GdYFeSc$_{3}$O$_{6}$(O$_{2}$)$_{3}$ in P1, no. 1 | r2SCAN | D$_{calc}$ 5.15 g/cm^3 | energy relative to competing phases 135 meV per atom | E$_{coh}$ per atom 6.05 eV per atom
CdZn$_{4}$Se$_{5}$ in I$\bar{4}$, no. 82 | r2SCAN | D$_{calc}$ 5.36 g/cm^3 | energy relative to competing phases 5 meV per atom | E$_{coh}$ per atom 2.79 eV per atom